Calculated properties

At the r²SCAN level, Ba8Au2P(010) surface (space group C2/m, No. 12) (film 9.9 angstroms in thickness) shows a surface energy of 0.33 J m-2.
At the HSE level, Hf5MnFe4 (space group P4/mmm) (remark: doubtful: the run may have ended in a false, metastable or unconverged electronic or spin state) shows a N(E) within ~0.2 eV of E_F of 0.179 states/eV per atom, a spin polarisation near the Fermi level of -35.39 % and a largest local spin magnetic moment μ_spin of 1.055 Bohr magnetons.
According to GGA-PBEsol, La2Fe2CoPtB4 (space group C222, No. 21) (remark: doubtful: it relaxed to a cell whose proportions differ from the given one's by over 8%) has a N(E) within ~0.4 eV of E_F of 0.487 states/eV per atom, an isotropic shear modulus μ (Hill approximation) of 83.01 GPa, a VRH-averaged elastic modulus E of 208.3 GPa, a maximum phonon frequency at Γ (simulation cell) of 694.0 cm⁻¹, a LaFeCoB2–LaFePtB2 mixing energy (I-4m2 endmembers as reference) of -6.330 meV per atom and a Poisson's ratio from the Hill-averaged bulk and shear moduli of 0.255.
According to LDA, a neutral Pt vacancy in Hf2VPtN (space group P4/mmm) (30-atom cell, from the pure elements) (remark: doubtful: it includes the strain energy of another functional's geometry) has an energy of formation of 4.71 eV.